| crystal | space group | case | functional | remark | formation energy [eV] |
|---|---|---|---|---|---|
| cubic As3 Ti4 | I-43d | neutral As vacancy (V_As), 28-atom simulation cell, As-rich chemical potentials | rSCAN | doubtful: it includes the strain energy of another functional's geometry | 3.0 |
| hexagonal Cr1 N4 V2 W1 | P-6m2 | neutral antisite W on the Cr sublattice (W_Cr), 32-atom host supercell, chemical potentials taken from the elemental phases | PET-OMat-S (machine-learned potential) | - | 0.4 |
| orthorhombic C7 Ge1 Si8 | Pmm2 | neutral C vacancy (V_C) (site 5 of 5), 64-atom host supercell, chemical potentials taken from the elemental phases | DFT-r2SCAN | - | 4.3 |
| trigonal Pt4 S3 Se7 Ti1 | P3m1 | neutral antisite Se on the S sublattice (Se_S) (site 3 of 3), 45-atom host supercell, chemical potentials taken from the elemental phases | N12 | doubtful: it includes the strain energy of another functional's geometry | -0.2 |
| tetragonal Mo5 Nb4 W1 | P4/mmm | neutral antisite Nb on the W sublattice (Nb_W), 40-atom host supercell, chemical potentials taken from the elemental phases | DFT-PBEsol | - | -0.2 |
| cubic Rh1 V7 | Im-3m | neutral vanadium vacancy (Vac_V) (next to 2 Rh and 6 V), 32-atom simulation cell, Rh-rich chemical potentials | DFT-HSE06 | doubtful: it includes the strain energy of another functional's geometry | 2.7 |
| YCuSi | P4/nmm | neutral Y vacancy, 24-atom cell, from the pure elements | optPBE-vdW | doubtful: it includes the strain energy of another functional's geometry | 3.6 |
| tetragonal Mo1 Nb14 Ta1 | P4/mmm | neutral Nb vacancy (V_Nb) (site 1 of 5), 32-atom host supercell, chemical potentials taken from the elemental phases | DFT-r2SCAN | - | 3.0 |
| monoclinic Mg1 O5 Ti1 Zr1 | Cm | neutral antisite Ti on the Zr sublattice (Ti_Zr) (site 1 of 2), 48-atom host supercell, chemical potentials taken from the elemental phases | MACE-MPA-0 (machine-learned potential) | - | 0.6 |
| triclinic La1 Rh1 Zn11 | P-1 | neutral Zn vacancy (V_Zn) (next to 2 La, 1 Rh and 9 Zn), 26-atom host supercell, chemical potentials taken from the elemental phases | DFT-HSE06 | doubtful: it includes the strain energy of another functional's geometry | 1.0 |
| orthorhombic Co3 Ge1 Ni1 Si1 | Pmn2_1 | neutral Si vacancy (V_Si), 24-atom host supercell, chemical potentials taken from the elemental phases | DFT-HSE06 | doubtful: it includes the strain energy of another functional's geometry | 1.8 |
| monoclinic Cd2 Mg1 O4 Zn1 | P2/m | neutral antisite Cd on the Zn sublattice (Cd_Zn), 32-atom host supercell, chemical potentials taken from the elemental phases | DFT-HSE06 | - | 1.0 |